* otherwise H-terminated Si(110), reaction Ge2H6(g) → GeH3* + GeH3* (dissociative adsorption) at two bonded surface atoms (bare Si and bare Si), A = 1.25 nm² per surface cell: HSE06-D3(BJ)//r2SCAN+rVV10 with a CCSD(T) cluster correction (remark: r2SCAN+rVV10 missed its lab check on barriers; other bonds change too; the product isn't quite the equation's) reverse activation barrier Ea(rev) 1.32 eV